First-principles data

Crystal	Space group	System	Method	Result
nickel monoaluminide (NiAl)	Pmmn, #59	-	PET-MAD-S 1.6 (machine-learned potential)	frequency of the lowest Γ-point optical mode (negative values denote imaginary frequencies) 152.4 cm-1
BiInSe3	R3m	at 3 GPa	PET-OMat-S+D3(BJ) (machine-learned potential)	frequency of the lowest Γ-point optical mode (negative values denote imaginary frequencies) 52.27 cm-1
AlIn3P3As	Amm2, #38	-	MACE-MPA-0 (machine-learned potential)	frequency of the lowest Γ-point optical mode (negative values denote imaginary frequencies) 53.16 cm-1
Zn4Au	I4/mmm, #139	-	DFT-PBEsol	frequency of the lowest Γ-point optical mode (negative values denote imaginary frequencies) 72.22 cm-1
AuPtNb2	Cmmm, #65	-	DFT-PBEsol	frequency of the lowest Γ-point optical mode (negative values denote imaginary frequencies) 89.63 cm-1; total EPC strength λ 0.400; electron mean free path λ (300 K) 8.191 nm
indium phosphide (InP)	P4/nmm, #129	-	HSE06+D3(BJ)	frequency of the lowest Γ-point optical mode (negative values denote imaginary frequencies) 79.31 cm-1
CsC2O2	C2/m, #12	-	DFT-PBEsol	frequency of the lowest Γ-point optical mode (negative values denote imaginary frequencies) 52.97 cm-1
Pb6SSe5	C2/m, #12	(100)-plane biaxial strain: -1%	GFN1-xTB (tight binding)	frequency of the lowest Γ-point optical mode (negative values denote imaginary frequencies) -69.19 cm-1